Computed values

Measurements on InVO4 (phase not stated) find a density of 4.61 g/cm³ (crystalline phase). r2SCAN+rVV10 gives monoclinic indium vanadate [C2/m] a D_calc of 4.64 g cm⁻³, a decomposition energy (negative if stable) of 27 meV/atom and a crystal binding energy relative to isolated atoms of 5.43 eV/atom.
DFT (r2SCAN) gives monoclinic Mg4PI5 [P21/m] a D_calc of 3.97 g cm⁻³, a decomposition energy (negative if stable) of 44 meV/atom and a crystal binding energy relative to isolated atoms of 2.73 eV/atom.
DFT (r2SCAN) predicts that orthorhombic BiFeCl4 [Pban] has a D_calc of 3.56 g cm⁻³, a decomposition energy (negative if stable) of 38 meV/atom and a crystal binding energy relative to isolated atoms of 3.05 eV/atom.
DFT (PBEsol) gives Hf2PdC [Cmcm] a D_calc of 13.04 g cm⁻³, a decomposition energy (negative if stable) of 56 meV/atom and a total density of states (TDOS) at E_F of 0.50 per eV per atom.
In the lab, V16N1.5 (alloy, tetragonal, P42/mnm) shows a density of 6 g/cm³ (X-ray density, X-ray diffraction). DFT (r2SCAN) predicts that monoclinic V32N3 [P2/m] has a D_calc of 6.30 g cm⁻³, a decomposition energy (negative if stable) of 6 meV/atom, a crystal binding energy relative to isolated atoms of 4.97 eV/atom and a total density of states (TDOS) at E_F of 1.09 per eV per atom.
In experiments on Ca2Sb (I4mm), the density is 3.65 g/cm³ (single crystal). DFT (r2SCAN) predicts that Ca2Sb [I4/mmm] has a D_calc of 3.54 g cm⁻³, a decomposition energy (negative if stable) of -3 meV/atom and a crystal binding energy relative to isolated atoms of 3.30 eV/atom.
r2SCAN+U+rVV10 predicts that hexagonal Li2Ni4O5 [P63mc] has a D_calc of 5.69 g cm⁻³ and a decomposition energy (negative if stable) of 33 meV/atom.
DFT (r2SCAN) predicts that tetragonal FeCo4Al3 [P4/mmm] has a D_calc of 6.79 g cm⁻³, a decomposition energy (negative if stable) of 21 meV/atom, a crystal binding energy relative to isolated atoms of 4.74 eV/atom and a total density of states (TDOS) at E_F of 0.23 per eV per atom.
r2SCAN+U gives orthorhombic PbMnO4 [Pbcn] a D_calc of 7.86 g cm⁻³ and a decomposition energy (negative if stable) of -9 meV/atom.
r2SCAN+rVV10 predicts that MgCdSe2 [P-4m2] has a D_calc of 4.51 g cm⁻³, a decomposition energy (negative if stable) of 12 meV/atom and a crystal binding energy relative to isolated atoms of 3.22 eV/atom.
DFT (r2SCAN) gives Ca3Zn3W2O12 [Ia-3d] a D_calc of 5.92 g cm⁻³, a decomposition energy (negative if stable) of 11 meV/atom and a crystal binding energy relative to isolated atoms of 5.57 eV/atom.
DFT (r2SCAN) gives rhombohedral Ru3Pt2 [R3m] a D_calc of 16.16 g cm⁻³, a decomposition energy (negative if stable) of 21 meV/atom, a crystal binding energy relative to isolated atoms of 6.06 eV/atom and a total density of states (TDOS) at E_F of 0.98 per eV per atom.
DFT (r2SCAN) gives triclinic GdYBiSc3O6(O2)3 [P1] a D_calc of 5.94 g cm⁻³, a decomposition energy (negative if stable) of 143 meV/atom and a crystal binding energy relative to isolated atoms of 5.86 eV/atom.
DFT (r2SCAN) gives cubic Ni20GaGe2B6 [Fm-3m] a D_calc of 8.58 g cm⁻³, a crystal binding energy relative to isolated atoms of 5.14 eV/atom and a total density of states (TDOS) at E_F of 0.544 per eV per atom.
DFT (r2SCAN) predicts that monoclinic ErMo15C8 [Cm] has a D_calc of 9.24 g cm⁻³, a decomposition energy (negative if stable) of 54 meV/atom and a total density of states (TDOS) at E_F of 0.53 per eV per atom.
DFT (r2SCAN) predicts that trigonal CdAl2B3 [P-3m1] has a D_calc of 4.78 g cm⁻³, a decomposition energy (negative if stable) of 73 meV/atom, a crystal binding energy relative to isolated atoms of 4.45 eV/atom and a total density of states (TDOS) at E_F of 0.18 per eV per atom.